Simulation summary

r²SCAN ΔSCF on r²SCAN+rVV10 geometries gives a surface Hf atom (bonded to 6 O, and to O of the adsorbate; 1.1 Å below the adsorbate-free surface's top heavy atom) beside reacted HCOOH (split into CHO2 (on Hf) and H (on O)) on bare monoclinic HfO2(001) (coverage 0.95 per nm²) (remark: its lab check passed, but had no case like this; the surface is metastable, as it has a lower form; its calibration, in a metal, may not carry over; other products may be lower; less sure for a transition metal in a compound) a core-level Hf 4f7/2 binding energy (from the vacuum level of the adsorbate-free surface, calibrated to one measured line) of 22.43 eV.